DFT results

Q: What does DFT-r2SCAN give for Rh2Pt9Au (space group P4/mmm)?
A: The unit cell dimension a is 3.930 angstrom and the c is 11.85 angstrom.

Task: estimate the EV93 result for Re substituting for Mo (next to 4 S and 2 Te) in a sheet of Mo2S3Te (1 in 12) (remark: doubtful).
Answer: work function Φ 4.2 eV

Task: estimate the DFT-PBEsol result for a (100)-oriented surface of Sc2InN3 (space group Pmmn) (9.6 Å film).
Answer: electron affinity χ 3.7 eV

Q: What does DFT-r2SCAN give for a (001)-oriented surface of Ir2CoGe4 (space group C2/m) (11.1 Å film)?
A: The work function Φ is 4.7 eV.

Task: estimate the DFT (LDA) result for RbKCuAs (space group Ama2).
Answer: calculated bandgap energy 1.0 eV

Q: What does MACE-MPA-0 (machine-learned potential) give for Cu2HgSnSTe3 (space group Cm)?
A: The V/N is 29 Å³/atom.

Task: estimate the r2SCAN+D3(BJ) result for tellurium-site selenium (Se_Te) (next to 3 Sb) in BiSb2Te3 (space group P-3m1) (1 in 24).
Answer: ΔE_sub -0.1 eV

Task: estimate the sX-LDA result for a (100)-oriented surface of BaSrZnP2 (space group Cmc2_1) (6.4 Å film).
Answer: electron affinity χ 2.7 eV